Calculated properties

We ran DFT (r2SCAN) on copper on Al sites in the RuAl(110) / Si-terminated 3C-SiC(111) coincidence interface (solute coverage 1 atom per 1.64 nm², 13:20 coincidence cell, 16.1° rotation, SiC strained 0.8% and -1.3%) (remark: not checked against measurements; an idealized interface, with no sites tried inside the SiC; the host has moments that may be an artifact) and found that its ΔE<sub>seg</sub> for the lowest-energy segregation site, bulk RuAl substitutional reference (negative = attractive) is -0.91 eV.
We ran DFT (r2SCAN) on Ti substituting for Al at the Σ5 (210)[001] symmetric tilt grain boundary in RuAl with the CsCl structure (solute swapped for an Al atom 2.1 Å from the plane of the boundary, one per 1.19 nm² of boundary area) (remark: not checked against measurements) and found that its segregation energy relative to a substitutional site in bulk RuAl (negative = favorable segregation) is 0.13 eV.
When Cu substituting for Al at the coincidence interface of RuAl(110) with Ti(0001) (substituting for Al 1.3 Å from the interface plane, one solute atom per 1.26 nm², matched at 10:18 surface cells, rotated by 5.3°, Ti strained by -2.2% and -4.2%) is calculated with DFT (r2SCAN) (remark: not checked against measurements; an idealized interface, with no sites tried inside the Ti; a lower structure may exist; a lower, rearranged form isn't counted), the segregation energy relative to a substitutional site in bulk RuAl (negative = favorable segregation) is -0.54 eV.